Computed values

r2SCAN gives a nearest-neighbor V_Zr–H_i pair in ordered Hf0.5Zr0.5O2 (space group Pc, no. 7) (C1-symmetric defect in the -3 charge state, polar orthorhombic host with alternating hafnium and zirconium (001) planes) a bond length H-O (at the defect) of 0.967 Å, a distance H···O (to the nearest acceptor that the defect's H faces) of 2.323 Å and a net spin moment of 0 μB.

r2SCAN gives a nearest-neighbor Ti_Hf–H_i pair in zircon-type hafnium silicate (charge state +1, C1 symmetry) a bond length H-O (at the defect) of 0.987 Å, a distance H···O (to the nearest acceptor that the defect's H faces) of 2.02 Å and a net spin moment of 0 μB.

HSE06 at r²SCAN's lattice gives a nearest-neighbor V_Zn–H_i pair in B4 zinc oxide (Cs-symmetric defect, net charge -1) (remark: further local modes may be missing) a bond length H-O (at the defect) of 0.977 Å and a distance H···O (to the nearest acceptor that the defect's H faces) of 2.555 Å.

RPBE at r²SCAN's lattice gives a nearest-neighbor S_O–H_i pair in monoclinic gallium oxide (q = +1, 3-coordinate O site, point group C1) (remark: the structure may be metastable in r2SCAN) a bond length H-O (at the defect) of 0.985 Å and a distance H···O (to the nearest acceptor that the defect's H faces) of 2.361 Å.

RPBE at r²SCAN's lattice predicts that a nearest-neighbor Al_Ti–H_i pair in anatase titanium dioxide (space group I4_1/amd, no. 141) (charge state 0, C1 symmetry) has a bond length H-O (at the defect) of 0.980 Å, a distance H···O (to the nearest acceptor that the defect's H faces) of 2.102 Å and a mean distance from Al to 5 O neighbours (for the defect's Al) of 1.896 Å.

RPBE at r²SCAN's lattice gives a vacancy of In next to interstitial H in bixbyite In2O3 (space group Ia-3) (charge -2, C1 symmetry) a bond length H-O (at the defect) of 1.005 Å and a distance H···O (to the nearest acceptor that the defect's H faces) of 1.778 Å.

PBEsol at r²SCAN's lattice predicts that a nearest-neighbor Mg_Hf–H_i pair in baddeleyite-type hafnium oxide (charge state -1, C1 symmetry) has a bond length H-O (at the defect) of 1.023 Å and a distance H···O (to the nearest acceptor that the defect's H faces) of 1.618 Å.

r2SCAN predicts that a nearest-neighbor V_In–H_i pair in IGZO (space group P2/m, no. 10) (row-type Ga/Zn arrangement, net charge: -2, defect symmetry: Cs) has a bond length H-O (at the defect) of 0.976 Å and a net spin moment of 0 μB.

RPBE at r²SCAN's lattice gives a nearest-neighbor La_Al–H_i pair in corundum (alumina) (charge state +1, C1 symmetry) a bond length H-O (at the defect) of 0.993 Å and a distance H···O (to the nearest acceptor that the defect's H faces) of 1.767 Å.

RPBE at r²SCAN's lattice gives interstitial H next to interstitial H in hexagonal La2O3 (space group P-3m1) (charge +2, at a 4-fold site of O, C1 but nearly Cs symmetry) a bond length H-O (the 2nd shortest at the defect) of 0.997 Å, a distance H···O (to the nearest acceptor that one of the defect's two H faces) of 1.68 Å, a bond length H-O (the shortest at the defect) of 0.996 Å and a distance H···O (to the nearest acceptor that the other of the defect's two H faces) of 1.697 Å.

HSE06 at r²SCAN's lattice predicts that a nearest-neighbor Ca_Zr–H_i pair in monoclinic zirconia (space group P2_1/c, no. 14) (charge state -1, C1 symmetry) has a bond length H-O (at the defect) of 0.983 Å and a distance H···O (to the nearest acceptor that the defect's H faces) of 1.787 Å.